Calculated properties

Within r2SCAN+rVV10 shifted to the HSE06 gap, C4S3Cl4 (P-1) is found to have a lowest photon energy with direct absorption coefficient α_dir ≥ 1 μm⁻¹ of 3.05 eV, a calculated absorption onset energy minus bandgap of 0.12 eV, a lowest photon energy with direct absorption coefficient α_dir ≥ 10 μm⁻¹ of 3.39 eV, a 589 nm absorption coefficient due to k-conserving transitions of 0.00 per μm and an ideal solar conversion efficiency of a 0.5 micron thick PV cell without phonon-assisted absorption of 3.9 %.
Within DFT-r2SCAN, cubic PtBaSi (P2_13) is found to have an atomic volume of 25 Å3/atom.
hexagonal AlAuTi4C2 (P-6m2) was studied in DFT-r2SCAN, where its net spin magnetisation including spin-orbit coupling equals 0.39 μB per formula unit.
Within DFT-r2SCAN, hexagonal Sn3Ni3Mg2 (P6_3/mcm) is found to have a magnitude of e²qQ/h at the Ni site of 6.76 MHz, a highest zero-field quadrupole resonance frequency of the Ni nuclei of 3.73 MHz, a zz component of the Sn electric-field-gradient tensor in its principal axis system of 17.4 ×10²¹ V/m² and a quadrupole asymmetry parameter for tin of 0.84.
monoclinic Zn2Au5 (C2/c) was studied in DFT-r2SCAN (remark: metallic, and in good metals electrons carry most of the heat), where its B/G equals 6.04, its longitudinal speed of sound equals 3.13 km/s, its shear sound velocity equals 1.15 km/s, its Debye velocity equals 1.31 km/s, its characteristic Debye temperature Θ equals 153 K and its glass limit of κ_lat equals 0.46 W/m·K.
Within r2SCAN+rVV10 shifted to the HSE06 gap, tetragonal Eu2H2IBr (P4mm) is found to have an index of refraction at 589 nm for light polarized perpendicular to the c-axis of 2.28 and a n (E ∥ c, λ = 589 nm) of 2.24.
Within r2SCAN shifted to the HSE06 gap, Na2HfSi4O11 (C2/c) is found to have a n∞ of 1.59, a high-frequency relative permittivity of 2.53, a 589 nm refractive index of 1.60, a double refraction at long wavelengths of 0.015, a birefringence at a wavelength of 589 nm of 0.016 and a Vd of 66.
Within r2SCAN shifted to the HSE06 gap, tetragonal Ag2SbO4 (P4_122) is found to have a n∞ of 2.50, a high-frequency relative permittivity of 6.25, a 589 nm refractive index of 2.98, a double refraction at long wavelengths of 0.339, a birefringence at a wavelength of 589 nm of 2.019 and a lowest photon energy with direct absorption coefficient α_dir ≥ 1 μm⁻¹ of 1.36 eV.